DFT results

a-InGaZnO4 at a low density of 5.53 g/cm³, In atom (neighbours O at 2.05, 2.09, 2.15 and 2.40 Å; nearest metal Ga at 2.89 Å; 1.83 Å from the defect) at an O vacancy (charge +1; the missing O was bonded to 1 In and 2 Ga; nearest metals Ga at 1.7 Å, In at 1.8 Å, Ga at 2.5 Å, Zn at 3.4 Å and In at 3.4 Å)
functional: r²SCAN
remark: not checked against measurements; a learned potential made the glass; this method's Ga and In couplings were 30 to 70% too small in two measured radicals; the isotropic part lacks core polarization; this form is never the stable one in HSE06
isotropic ¹¹⁵In hyperfine coupling: 1176 MHz
principal ¹¹⁵In hyperfine value (smallest in size): 1113 MHz
principal ¹¹⁵In hyperfine value (middle in size): 1124 MHz
principal ¹¹⁵In hyperfine value (largest in size): 1292 MHz

amorphous In-Ga-Zn oxide (In:Ga:Zn = 10:1:1), In atom (neighbours O at 2.11, 2.14, 2.25, 2.34, 2.38 and 2.41 Å; nearest metal Ga at 3.17 Å; 5.49 Å from the defect) at an O vacancy (charge +1; the missing O was bonded to 3 In and 1 Zn; nearest metals In at 2.2 Å, In at 2.2 Å, Zn at 2.7 Å, In at 2.8 Å and Zn at 3.7 Å)
functional: LAK on r²SCAN geometries
remark: not checked against measurements; a learned potential made the glass; the isotropic part lacks core polarization; this form is never the stable one in HSE06
isotropic ¹¹⁵In hyperfine coupling: 61.7 MHz
principal ¹¹⁵In hyperfine value (smallest in size): 61.0 MHz
principal ¹¹⁵In hyperfine value (middle in size): 61.2 MHz
principal ¹¹⁵In hyperfine value (largest in size): 62.9 MHz

amorphous In-Zn oxide (In:Zn = 1:1), In atom (neighbours O at 2.08, 2.12, 2.12, 2.13 and 2.25 Å; nearest metal In at 3.20 Å; 4.37 Å from the defect) at an O vacancy (charge +1; the missing O was bonded to 3 In; nearest metals In at 2.2 Å, In at 2.2 Å, In at 2.4 Å, Zn at 3.2 Å and Zn at 3.4 Å)
functional: HSE06 on r²SCAN geometries
remark: not checked against measurements; a learned potential made the glass; it may ionize in a larger cell; this method's Ga and In couplings were 30 to 70% too small in two measured radicals; the isotropic part lacks core polarization; this form is never the stable one in HSE06
isotropic ¹¹⁵In hyperfine coupling: 105 MHz
principal ¹¹⁵In hyperfine value (smallest in size): 101 MHz
principal ¹¹⁵In hyperfine value (middle in size): 102 MHz
principal ¹¹⁵In hyperfine value (largest in size): 111 MHz

amorphous In-Ga-Zn oxide (In:Ga:Zn = 1:2:1), In atom (neighbours O at 2.03, 2.12, 2.19 and 2.20 Å; nearest metal Ga at 3.16 Å; 3.3 Å from the defect) with the most spin in its sphere at an O vacancy holding one H (charge 0; as H on metal; the missing O was bonded to 1 In and 2 Ga; nearest metals Ga at 1.9 Å, In at 2.1 Å, Ga at 2.6 Å, Zn at 2.7 Å and In at 3.3 Å)
functional: HSE06 on r²SCAN geometries
remark: not checked against measurements; a learned potential made the glass; this method's Ga and In couplings were 30 to 70% too small in two measured radicals; the isotropic part lacks core polarization; this form is never the stable one in HSE06
isotropic ¹¹⁵In hyperfine coupling: 2311 MHz
principal ¹¹⁵In hyperfine value (smallest in size): 2217 MHz
principal ¹¹⁵In hyperfine value (middle in size): 2219 MHz
principal ¹¹⁵In hyperfine value (largest in size): 2496 MHz

amorphous mixed oxide of indium, gallium and zinc in the atomic proportions 1:4:1, metal with the most spin at an O vacancy (charge +1)
functional: LAK on r²SCAN geometries
remark: not checked against measurements; a learned potential made the glass; the isotropic part lacks core polarization; such forms are almost never the stable ones
isotropic ¹¹⁵In hyperfine coupling (mean over 5 sites where that is In): 5022 MHz
isotropic ¹¹⁵In hyperfine coupling (lowest of 5 sites where that is In): 1812 MHz
isotropic ¹¹⁵In hyperfine coupling (highest of 5 sites where that is In): 8488 MHz
scatter (1σ) of the isotropic ¹¹⁵In hyperfine coupling (over 5 sites where that is In): 2673 MHz

amorphous mixed oxide of indium, gallium and zinc in the atomic proportions 3:2:1, In atom (neighbours O at 2.08, 2.09, 2.13, 2.33 and 2.49 Å; nearest metal In at 3.18 Å; 2.14 Å from the defect) with the most spin in its sphere at an O vacancy (charge +1; the missing O was bonded to 3 In; nearest metals In at 2.1 Å, In at 2.4 Å, In at 3.2 Å, In at 3.3 Å and Ga at 3.5 Å)
functional: LAK on r²SCAN geometries
remark: not checked against measurements; a learned potential made the glass; it may ionize in a larger cell; the isotropic part lacks core polarization; this form is never the stable one in HSE06
isotropic ¹¹⁵In hyperfine coupling: 2256 MHz
principal ¹¹⁵In hyperfine value (smallest in size): 2207 MHz
principal ¹¹⁵In hyperfine value (middle in size): 2209 MHz
principal ¹¹⁵In hyperfine value (largest in size): 2352 MHz

amorphous In-Ga mixed oxide with a molar In-to-Ga ratio of 2:1, In atom (neighbours O at 2.09, 2.13, 2.14, 2.18, 2.25 and 2.50 Å; nearest metal Ga at 3.04 Å; 3.87 Å from the defect) at an O vacancy (charge +1; the missing O was bonded to 1 In and 2 Ga; nearest metals Ga at 1.8 Å, Ga at 2.1 Å, In at 2.3 Å, In at 3.1 Å and In at 3.5 Å)
functional: r²SCAN
remark: not checked against measurements; a learned potential made the glass; it may ionize in a larger cell; this method's Ga and In couplings were 30 to 70% too small in two measured radicals; the isotropic part lacks core polarization; this form is never the stable one in HSE06
isotropic ¹¹⁵In hyperfine coupling: 53.2 MHz
principal ¹¹⁵In hyperfine value (smallest in size): 52.9 MHz
principal ¹¹⁵In hyperfine value (middle in size): 53.3 MHz
principal ¹¹⁵In hyperfine value (largest in size): 53.4 MHz

amorphous mixed oxide of indium, gallium and zinc in the atomic proportions 3:1:2, In atom (neighbours O at 2.02, 2.05, 2.14, 2.25, 2.43 and 2.46 Å; nearest metal Ga at 3.09 Å; 3.33 Å from the defect) at interstitial H (charge 0; as H on metal; nearest metals Zn at 1.7 Å, Zn at 1.9 Å, Zn at 2.7 Å, In at 3.0 Å and Zn at 3.1 Å)
functional: LAK on r²SCAN geometries
remark: a learned potential made the glass; the structure isn't a minimum in HSE06; the isotropic part lacks core polarization; this form is never the stable one in HSE06
isotropic ¹¹⁵In hyperfine coupling: -25.1 MHz
principal ¹¹⁵In hyperfine value (smallest in size): -24.4 MHz
principal ¹¹⁵In hyperfine value (middle in size): -25.2 MHz
principal ¹¹⁵In hyperfine value (largest in size): -25.7 MHz

amorphous mixed oxide of indium, gallium and zinc in the atomic proportions 2:3:1, In atom (neighbours O at 2.08, 2.16, 2.20, 2.28 and 2.31 Å; nearest metal Ga at 3.01 Å; 2.01 Å from the defect) at an O vacancy (charge +1; the missing O was bonded to 2 In and 2 Ga; nearest metals Ga at 1.9 Å, In at 2.0 Å, In at 2.6 Å, Ga at 2.7 Å and Zn at 3.0 Å)
functional: HSE06 on r²SCAN geometries
remark: not checked against measurements; a learned potential made the glass; this method's Ga and In couplings were 30 to 70% too small in two measured radicals; the isotropic part lacks core polarization; this form is never the stable one in HSE06
isotropic ¹¹⁵In hyperfine coupling: 1448 MHz
principal ¹¹⁵In hyperfine value (smallest in size): 1393 MHz
principal ¹¹⁵In hyperfine value (middle in size): 1396 MHz
principal ¹¹⁵In hyperfine value (largest in size): 1553 MHz

amorphous mixed oxide of indium, gallium and zinc in the atomic proportions 1:1:2, In atom (neighbours O at 2.10, 2.14, 2.20, 2.26, 2.27 and 2.31 Å; nearest metal Zn at 3.28 Å; 4.74 Å from the defect) at an O vacancy (charge +1; the missing O was bonded to 1 In, 1 Ga and 2 Zn; nearest metals Ga at 1.7 Å, Zn at 2.2 Å, In at 2.4 Å, Zn at 2.9 Å and Ga at 3.2 Å)
functional: LAK on r²SCAN geometries
remark: not checked against measurements; a learned potential made the glass; the isotropic part lacks core polarization; this form is never the stable one in HSE06
isotropic ¹¹⁵In hyperfine coupling: 58.7 MHz
principal ¹¹⁵In hyperfine value (smallest in size): 55.4 MHz
principal ¹¹⁵In hyperfine value (middle in size): 56.0 MHz
principal ¹¹⁵In hyperfine value (largest in size): 64.8 MHz

amorphous In-Ga mixed oxide with a molar In-to-Ga ratio of 3:1, In atom (neighbours O at 2.02, 2.05, 2.12 and 2.18 Å; nearest metal Ga at 3.11 Å; 2.12 Å from the defect) at an O vacancy (charge +1; the missing O was bonded to 3 In and 1 Ga; nearest metals In at 2.1 Å, In at 2.1 Å, Ga at 2.4 Å, In at 2.6 Å and In at 3.6 Å)
functional: LAK on r²SCAN geometries
remark: not checked against measurements; a learned potential made the glass; it may ionize in a larger cell; the isotropic part lacks core polarization; this form is never the stable one in HSE06
isotropic ¹¹⁵In hyperfine coupling: 757 MHz
principal ¹¹⁵In hyperfine value (smallest in size): 717 MHz
principal ¹¹⁵In hyperfine value (middle in size): 722 MHz
principal ¹¹⁵In hyperfine value (largest in size): 832 MHz

amorphous mixed oxide of indium, gallium and zinc in the atomic proportions 5:1:3, In atom (neighbours O at 2.05, 2.08, 2.11, 2.17 and 2.26 Å; nearest metal Zn at 3.23 Å; 4.68 Å from the defect) at an O vacancy (charge +1; the missing O was bonded to 1 In, 1 Ga and 1 Zn; nearest metals Ga at 1.6 Å, Zn at 1.7 Å, In at 2.3 Å, Zn at 3.4 Å and In at 3.5 Å)
functional: r²SCAN
remark: not checked against measurements; a learned potential made the glass; it may ionize in a larger cell; this method's Ga and In couplings were 30 to 70% too small in two measured radicals; the isotropic part lacks core polarization; this form is never the stable one in HSE06
isotropic ¹¹⁵In hyperfine coupling: 106 MHz
principal ¹¹⁵In hyperfine value (smallest in size): 101 MHz
principal ¹¹⁵In hyperfine value (middle in size): 102 MHz
principal ¹¹⁵In hyperfine value (largest in size): 116 MHz

amorphous mixed oxide of indium, gallium and zinc in the atomic proportions 4:1:1, In atom (neighbours O at 2.03, 2.10, 2.14, 2.24 and 2.35 Å; nearest metal In at 2.83 Å; 2.26 Å from the defect) at an O vacancy (charge +1; the missing O was bonded to 3 In; nearest metals In at 1.8 Å, In at 2.3 Å, In at 2.7 Å, In at 3.8 Å and In at 3.9 Å)
functional: HSE06 on r²SCAN geometries
remark: not checked against measurements; a learned potential made the glass; it may ionize in a larger cell; this method's Ga and In couplings were 30 to 70% too small in two measured radicals; the isotropic part lacks core polarization; this form is never the stable one in HSE06
isotropic ¹¹⁵In hyperfine coupling: 1386 MHz
principal ¹¹⁵In hyperfine value (smallest in size): 1347 MHz
principal ¹¹⁵In hyperfine value (middle in size): 1349 MHz
principal ¹¹⁵In hyperfine value (largest in size): 1462 MHz

amorphous mixed oxide of indium, gallium and zinc in the atomic proportions 2:1:1, In atom (neighbours O at 2.09, 2.10, 2.16, 2.19 and 2.23 Å; nearest metal In at 3.12 Å; 4.32 Å from the defect) at an O vacancy (charge +1; the missing O was bonded to 3 In; nearest metals In at 1.8 Å, In at 2.1 Å, In at 2.3 Å, In at 3.1 Å and Ga at 3.3 Å)
functional: LAK on r²SCAN geometries
remark: not checked against measurements; a learned potential made the glass; it may ionize in a larger cell; the isotropic part lacks core polarization; this form is never the stable one in HSE06
isotropic ¹¹⁵In hyperfine coupling: 169 MHz
principal ¹¹⁵In hyperfine value (smallest in size): 167 MHz
principal ¹¹⁵In hyperfine value (middle in size): 167 MHz
principal ¹¹⁵In hyperfine value (largest in size): 174 MHz

amorphous mixed oxide of indium, gallium and zinc in the atomic proportions 3:1:1, In atom (neighbours O at 2.07, 2.07, 2.16, 2.19 and 2.37 Å; nearest metal In at 3.32 Å; 2.62 Å from the defect) at an O vacancy (charge +1; the missing O was bonded to 4 In; nearest metals In at 2.1 Å, In at 2.2 Å, In at 2.6 Å, In at 2.6 Å and In at 3.7 Å)
functional: r²SCAN
remark: not checked against measurements; a learned potential made the glass; the structure isn't a minimum in HSE06; it may ionize in a larger cell; this method's Ga and In couplings were 30 to 70% too small in two measured radicals; the isotropic part lacks core polarization; this form is never the stable one in HSE06
isotropic ¹¹⁵In hyperfine coupling: 135 MHz
principal ¹¹⁵In hyperfine value (smallest in size): 133 MHz
principal ¹¹⁵In hyperfine value (middle in size): 134 MHz
principal ¹¹⁵In hyperfine value (largest in size): 139 MHz

amorphous mixed oxide of indium, gallium and zinc in the atomic proportions 1:3:2, In atom (neighbours O at 2.04, 2.11, 2.11, 2.18 and 2.20 Å; nearest metal Zn at 2.97 Å; 4.32 Å from the defect) at an O vacancy (charge +1; the missing O was bonded to 1 In, 1 Ga and 2 Zn; nearest metals Ga at 1.6 Å, Zn at 1.9 Å, Zn at 2.3 Å, In at 2.7 Å and Ga at 3.5 Å)
functional: r²SCAN
remark: not checked against measurements; a learned potential made the glass; this method's Ga and In couplings were 30 to 70% too small in two measured radicals; the isotropic part lacks core polarization; this form is never the stable one in HSE06
isotropic ¹¹⁵In hyperfine coupling: 66.1 MHz
principal ¹¹⁵In hyperfine value (smallest in size): 62.7 MHz
principal ¹¹⁵In hyperfine value (middle in size): 63.7 MHz
principal ¹¹⁵In hyperfine value (largest in size): 72.0 MHz